A (101)-oriented surface of Al1 Sc4 Si1 Tc2 [#123] was studied in DFT (r2SCAN), where its E$_{vac}$ − E$_{F}$ equals 3.56 eV. Within DFT (r2SCAN), a (110)-oriented surface of Ru1 Ta2 W1 [#225] is found to have an E$_{vac}$ − E$_{F}$ of 4.71 eV. A (110)-oriented surface of half-Heusler MgCuSn was studied in DFT (r2SCAN), where its E$_{vac}$ − E$_{F}$ equals 4.29 eV. The (100) surface of Hf4IrPt3Sn4 [P-43m] was studied in DFT (r2SCAN), where its E$_{vac}$ − E$_{F}$ equals 4.22 eV. Within DFT (r2SCAN), a (310)-oriented surface of Ag4 Ca1 Mg8 [#139] is found to have an E$_{vac}$ − E$_{F}$ of 3.76 eV. Within DFT (r2SCAN), a (111)-oriented surface of Al1 Ga2 Hf1 [#123] is found to have an E$_{vac}$ − E$_{F}$ of 4.30 eV. Within DFT (r2SCAN), the (112) surface of Rh2PdIn3Ge4 [I4/mmm] is found to have an E$_{vac}$ − E$_{F}$ of 4.28 eV. A (110)-oriented surface of Ir1 Mo3 [#223] was studied in DFT (r2SCAN), where its E$_{vac}$ − E$_{F}$ equals 4.30 eV.